Task: estimate the MACE-MPA-0 (machine-learned potential) result for Al2 O6 Pb1 Zr1 (#164).
Answer: bulk modulus K 135 GPa

Task: estimate the r2SCAN result for Ga4P2AsSb (P-42m).
Answer: average electron effective mass 0.09 m_e